Computed values

single Cu adatom on 1 ML pseudomorphic Ru/Pt(111) by transition-state theory on RPBE with PBEsol's prefactor (remark: not checked against measurements; the added element's arrangement is assumed) → rate per path of hopping in the easiest direction (25 °C) 6.2e+09 s⁻¹, rate per path of hopping in the easiest direction (100 °C) 2.1e+10 s⁻¹, rate per path of hopping in the easiest direction (250 °C) 8.4e+10 s⁻¹
a single Co adatom on Cu(111) with Pt in a quarter of its top layer by transition-state theory on RPBE with r²SCAN+rVV10's prefactor (remark: not checked against measurements; the added element's arrangement is assumed) → rate per path of hopping in the easiest direction (25 °C) 2e+08 s⁻¹, rate per path of hopping in the easiest direction (100 °C) 1.3e+09 s⁻¹, rate per path of hopping in the easiest direction (250 °C) 1.2e+10 s⁻¹, rate per path of hopping in the easiest direction (400 °C) 3.9e+10 s⁻¹
single Au adatom on monolayer WSe₂ under 3% of biaxial tension by transition-state theory on HSE06//r²SCAN+rVV10 with r²SCAN+rVV10's prefactor (remark: the same calculation in r2SCAN+rVV10 missed its lab check on barriers; only a scale, as the barrier is under 3 kT) → rate per path of hopping in the easiest direction (25 °C) 3.2e+11 s⁻¹, rate per path of hopping in the easiest direction (100 °C) 3.3e+11 s⁻¹, rate per path of hopping in the easiest direction (250 °C) 3.6e+11 s⁻¹, rate per path of hopping in the easiest direction (400 °C) 3.7e+11 s⁻¹